2H-molybdenum ditelluride in No. 194, C_{Te} defect | r2SCAN+rVV10 with HSE06 band edges | ε(0/-) − Ev 0.97 eV | Ec − ε(0/-) 0.22 eV